First-principles data

We ran r2SCAN ΔSCF on r2SCAN+rVV10 geometries on a surface O atom (bonded to 2 H and Zn; donating 2 H bonds to O; 0.5 Å above the adsorbate-free surface's top heavy atom) beside reacted acetic acid (split into C2H3O2 (on Zn) and H (on O)) on hydroxylated (0001) slab of wurtzite ZnO (bridging OH: 5.6 nm⁻²) (coverage = 0.92/nm2) (remark: the slab has an unscreened polarization field; other products may be lower) and found that its O 1s XPS shift due to final-state effects, measured from the substrate's own peak is 1.84 eV.
We ran PBEsol ΔSCF on HSE06 geometries on an O atom (bonded to 4 Al at 1.75 to 2.28 Å; 2.1 Å from the defect's centre; 5.5 Å into the amorphous Al2O3 from the interface) at an O vacancy (charge +2; 4.4 Å into the amorphous Al2O3 from the interface) in a stack of amorphous Al₂O₃ on an amorphous SiO₂ substrate (remark: atoms' shifts narrowly missed their lab check; one small model of the interface; includes a wider rearrangement of the stack) and found that its final-state term in ΔE_B(O 1s), taking the interior mean of the defect-free amorphous Al₂O₃ as zero is -0.36 eV.
When an O atom (bonded to 3 Si at 1.76 to 1.81 Å; 4.7 Å from the defect's centre; 5.7 Å into the amorphous SiO2 from the interface) at an O vacancy (charge +2; 3.0 Å into the amorphous SiO2 from the interface) in a stack of amorphous SiO₂ on an amorphous InGaZnO₄ substrate is calculated with PBEsol ΔSCF on HSE06 geometries (remark: atoms' shifts narrowly missed their lab check; one small model of the interface; includes a wider rearrangement of the stack; atoms move off their sites; includes this model's interface dipole), the final-state term in ΔE_B(O 1s), taking the interior mean of the defect-free amorphous InGaZnO₄ as zero is 1.45 eV.
When an O atom (bonded to 2 Al at 1.70 to 1.77 Å with an angle of 133°; 2.2 Å from the defect's centre; 2.2 Å into the amorphous Al2O3 from the interface) at an O vacancy (charge 0; 0.4 Å into the amorphous Al2O3 from the interface) in a stack of amorphous Al₂O₃ on an amorphous InGaZnO₄ substrate is calculated with PBEsol ΔSCF on HSE06 geometries (remark: atoms' shifts narrowly missed their lab check; one small model of the interface; includes a wider rearrangement of the stack), the final-state relaxation contribution to the O 1s BE shift vs. the same atom with no defect is -0.33 eV.
When an O atom (bonded to 2 Hf at 1.99 to 2.02 Å with an angle of 153°; 1.7 Å from the defect's centre; 2.4 Å into the amorphous HfO2 from the interface) at an O vacancy (charge +2; 2.1 Å into the amorphous HfO2 from the interface) in a stack of a-HfO₂/ML-MoS₂ is calculated with PBEsol ΔSCF on HSE06+D3(BJ) geometries (remark: atoms' shifts narrowly missed their lab check; one small model of the interface), the final-state relaxation contribution to the O 1s BE shift vs. the same atom with no defect is -0.14 eV.
We ran PBEsol ΔSCF on HSE06 geometries on an added O atom (bonded to 2 Si at 1.60 to 1.66 Å with an angle of 130°; 4.1 Å into the amorphous SiO2 from the interface) at interstitial O (charge -2; 4.1 Å into the amorphous SiO2 from the interface) in a stack of amorphous SiO₂ with an orthorhombic HfO₂(100) overlayer (remark: atoms' shifts narrowly missed their lab check; one small model of the interface; atoms move off their sites; includes this model's interface dipole) and found that its O 1s final-state shift relative to the mean line of the defect-free orthorhombic HfO₂ interior is 1.56 eV.
When an O atom (bonded to 3 Al at 1.86 to 1.91 Å; 2.4 Å from the defect's centre; 1.3 Å into the amorphous Al2O3 from the interface at the N face (000-1) of Al0.25Ga0.75N) at an O vacancy (charge +2; 3.2 Å into the amorphous Al2O3 from the interface at the N face (000-1) of Al0.25Ga0.75N) in a stack of Al₂O₃-covered Al₀.₂₅Ga₀.₇₅N(0001) is calculated with PBEsol ΔSCF on HSE06 geometries (remark: atoms' shifts narrowly missed their lab check; one small model of the interface; the glass has partly ordered; includes a wider rearrangement of the stack; atoms move off their sites), the final-state relaxation contribution to the O 1s BE shift vs. the same atom with no defect is -0.04 eV.
When an O atom (bonded to 2 Si at 1.63 to 1.64 Å with an angle of 136°; 2.5 Å from the defect's centre; 0.6 Å into the amorphous SiO2 from the Si/SiO2 interface at the channel's upper face) at interstitial H (charge +1; 1.3 Å into the amorphous SiO2 from the Si/SiO2 interface at the channel's upper face) in a stack of HfO₂/SiO₂ bilayer on (001) silicon is calculated with PBEsol ΔSCF on HSE06 geometries (remark: atoms' shifts narrowly missed their lab check; one small model of the interface), the final-state (screening) part of the O 1s shift (relative to the mean line inside the amorphous SiO2 on the channel's upper face without the defect) is -0.80 eV.